DFT-r2SCAN gives a neutral vacancy on the Pd sublattice in La2Pd5Ge2 (space group P4/mmm) (Pd-rich growth conditions) a formation energy of 1.1 eV.